First-principles data

We ran PBEsol on substitutional Cu on the Al site at the Σ5(210)[001] symmetric tilt grain boundary of CsCl-type RuAl (0.84 solute atoms per nm²) (remark: not checked against measurements) and found that its minimum E_seg with respect to an equivalent bulk RuAl site (negative if bound) is -0.53 eV.